Simulation summary

mBEEF run on tetragonal NbCd₂Ag in P4/mmm finished: E_form = 0.06 eV/atom
r2SCAN run on Mg2ZnO3 in Cmcm finished: E_form = -2.55 eV/atom